First-principles data

bare Cu(111), surface Cu atom (bonded to 9 Cu, and to N of the adsorbate; 0.1 Å above the adsorbate-free surface's top heavy atom; one of 2 alike) beside intact adsorbed N2H4, coverage 1.14 per nm² by RPBE ΔSCF on r2SCAN+rVV10 geometries => E_B(Cu 2p3/2) (E_F = 0, calibrated to one experimental line) 932.54 eV, Cu 2p3/2 CLS relative to the substrate component -0.27 eV